## vapor-phase conversion of IrH(CO)3 into IrH2I(CO)3 via HI oxidative addition
transition-state theory with Eckart tunneling on ωB97M-V//ωB97X-D3(BJ) results
remark: this method missed its lab check on rates; overstated, as the saddle lies below the reactants; may be far slower at low pressure
log10 of the rate constant in cm³ molecule⁻¹ s⁻¹ (100 °C, high-pressure limit): -11.3
log10 of the rate constant in cm³ molecule⁻¹ s⁻¹ (200 °C, high-pressure limit): -11.7
log10 of the rate constant in cm³ molecule⁻¹ s⁻¹ (300 °C, high-pressure limit): -12.0
log10 of the rate constant in cm³ molecule⁻¹ s⁻¹ (400 °C, high-pressure limit): -12.2

## amorphous InGaZnO4 (cooled at 3 K/ps), Zn atom (bonded to 4 O at 1.92 to 2.07 Å), defect-free, quenched sample 6
r2SCAN results
remark: such values missed their lab check; a learned potential made the glass
quadrupole coupling C_Q of ⁶⁷Zn: 21.8 MHz
field-gradient asymmetry η: 0.54

## the reaction Ni(EtCp)2(g) + 5/2 (CH3)3CNH2(g) → Ni(s) + 43/4 C2H4(g) + 5/2 HCN(g)
optB88-vdW//rev-vdW-DF2 results
remark: this method missed its lab check, putting depositions too far uphill
electronic reaction energy: 11.08 eV
reaction free energy with each gas at 1 bar (200 °C): 2.50 eV
reaction free energy with each gas at 1 bar (300 °C): 0.93 eV
reaction free energy with each gas at 1 bar (400 °C): -0.63 eV

## amorphous indium gallium oxide with an atomic In:Ga ratio of 1:5, O atom (bonded to 3 Ga; 2.94 Å from the defect) at interstitial H (charge -1; as H on metal; nearest metals Ga at 1.9 Å, In at 1.9 Å, Ga at 3.0 Å, Ga at 3.2 Å and Ga at 3.5 Å)
r2SCAN results
remark: such values missed their lab check; a learned potential made the glass; usually not the lowest form at this charge
quadrupole coupling C_Q of ¹⁷O: 6.85 MHz
field-gradient asymmetry η: 0.27

## ZrSiO4 [I41/amd], Cd on Zr's site
r2SCAN results
remark: this charge state isn't settled
Bader charge of the Cd atom (defect charge +1): 1.46 e

## MgZnO2 (Pmc2₁) with 6.25% Ta substitution for Mg (1.3×10²¹ cm⁻³), ordered alloy, periodic array of neutral dopants, at the undoped r2SCAN lattice, site symmetry 1, no spin-orbit coupling
r2SCAN results
remark: not checked against measurements; another form is close in energy, and other methods may prefer it
Fermi level above the conduction band edge (undoped host with as many electrons in jellium): 1.101 eV

## Si–N bond cleavage by aqueous HF2⁻ in the silicon nitride cluster model Si(NH2)2(OH)-NHSiH3, explicit solvation by 2 further H2O, 1 mol dm⁻³ etchant, associative mechanism as an alternative to the lowest route found
LC-ωPBE-D3(BJ)/SMD//B3LYP-D4 results
remark: this method missed its lab check; ωB97M-V's Si-N barriers are far below those from measured etch rates
Gibbs energy barrier at 25 °C (largest rise from the reactants or any minimum reached first): 80.5 kJ/mol

## hexagonal GaN, silicon atom occupying a gallium lattice site neighboring a manganese atom occupying a gallium lattice site, charge 0, Cs symmetry, local vibrational mode: the 2nd highest of 8
RPBE at r2SCAN's lattice results
remark: may lie within the host's longitudinal optical band
harmonic wavenumber: 770 cm-1

## bare Mo(110), band of the C-C stretch of CH bonded to two C and Mo (mixed with the bend of CH bonded to two C and Mo; the highest in wavenumber of 3 such; one mode per cell) at the reacting site after the step C5H5* → C5H4* + H* (earlier: Cp is adsorbed alone), 1.1 nm² cell
rev-vdW-DF2 results
remark: not checked against measurements; the product may have lower forms
infrared intensity (per cell, field normal to the surface): 0.0 km/mol

## solid Pt(C8H8F6NO2)2 (C8H8F6NO2 has SMILES COCCN=C(C=C([O-])C(F)(F)F)C(F)(F)F), molecular crystal, space group P-1, 2 formula units per primitive cell, hypothetical packing copied from the Pd analogue, an ordered model of a disordered crystal
PBE0-D4//rev-vdW-DF2 results
remark: the same calculation in rev-vdW-DF2 missed its lab check on differences between like compounds
sublimation enthalpy at 298 K: 113.6 kJ/mol

## amorphous gallium zinc oxide with an atomic Ga:Zn ratio of 1:1, O atom (neighbours Ga at 1.81 Å (which has 4 O), Zn at 1.89 Å (4 O), Zn at 1.90 Å (4 O)), defect-free quenched configuration #3, spectral broadening 1 eV, measured ZnO peak used as the energy calibration standard
r2SCAN with half a core hole results
remark: such values missed their lab check; a learned potential made the glass
onset of the O K-edge absorption (where the cross-section reaches 0.25 Mb): 532.44 eV
centroid of the O K-edge absorption (over 528 to 548 eV): 539.03 eV
peak energy of the O K-edge absorption (1st of 2 peaks): 536.8 eV
peak energy of the O K-edge absorption (2nd of 2 peaks): 540.1 eV

## the reaction SiCl2* → SiCl* + Cl* on Co/Si-terminated CoSi(100) precovered with 10.2 O per nm², 1.17 nm² cell
harmonic transition-state theory on optB88-vdW//rev-vdW-DF2 results
remark: the same calculation in rev-vdW-DF2 missed its lab check on clean surfaces' barriers; the surface itself rearranges; the layer rearranges into a lower form than its reference; the saddle has no imaginary mode on a rigid slab; counts from the reactant's rearranged layer; may include a further rebuilding of the surface
log10 of the forward rate constant in s⁻¹ (200 °C): 12.5
log10 of the forward rate constant in s⁻¹ (300 °C): 12.5
log10 of the forward rate constant in s⁻¹ (400 °C): 12.5